DFT results

GW (G0W0 from PBE) predicts that Mg₂FeH₆ (dimagnesium iron hexahydride) in Fm3̄m has a theoretical E_g (direct) of 2.949 eV.
PBE0 predicts that Ca1 Cs1 H4 Rb1 in I4mm ([100], [001] shear strain component = +1.5%) has a theoretical E_g (direct) of 4.954 eV.
HISS+SOC predicts that Cs4 P2 Zn1 in R3̄m has a theoretical E_g (direct) of 1.990 eV.
r2SCAN+D3(BJ)-ATM gives H6 In1 Li1 Ru1 in P312 a theoretical E_g (direct) of 2.281 eV.
DD-PBE0 predicts that Hg1 Mg1 Te2 in Pmn2₁ (at 4 GPa) has a theoretical E_g (direct) of 1.594 eV.
HSE06 hybrid DFT predicts that CsNO₃ (caesium nitrate) in Pmmn has a theoretical E_g (direct) of 5.258 eV.
HISS+SOC predicts that alpha-diantimony tritelluride ([11̄00], [112̄0] shear strain component = +3.6%) (remark: doubtful: the gap is so narrow that the bands may be crossed or inverted) has a theoretical E_g (direct) of 0.050 eV.
Experimentally, Ag2ZnGeS4 (tetragonal, I-42m) has a band gap of 2.5 eV. HSE06 hybrid DFT predicts that kesterite Ag₂ZnGeS₄ in I4̄ has a theoretical E_g (direct) of 2.172 eV.
MGGAC gives S1 Se2 in C2 (+1% equibiaxial strain in (010), other strain components zero) a theoretical E_g (direct) of 2.583 eV.
DFT-LDA gives ZrIrP in F-43m a theoretical E_g (direct) of 1.150 eV.
GW (G0W0 from r2SCAN) predicts that Cd3 S3 Sn1 Te1 in R3m has a theoretical E_g (direct) of 2.533 eV.
DFT (PBEsol) predicts that Cd1 In4 O8 Zn1 in R3m (+1.6% equibiaxial strain in (0001), other strain components zero) has a theoretical E_g (direct) of 0.288 eV.